Calculated properties

formula; symmetry; theory; result
tetragonal Bi2YbO4Br; P4/mmm, tetragonal; r²SCAN; "pressure coefficient of the band gap dE_g/dP 20.2 meV/GPa; computed band-gap deformation potential dE_g/d ln V -1.37 eV; computed direct band gap deformation potential ∂E_g,dir/∂ln V -1.39 eV; d ln M/d ln V -0.04; B 67.5 GPa"
monoclinic Rh4Si3P; Pm, monoclinic; r²SCAN; "reflectance (λ = 450 nm) 48 %; reflectance (λ = 550 nm) 47 %; reflectance (λ = 633 nm) 45 %; reflectance (λ = 650 nm) 45 %"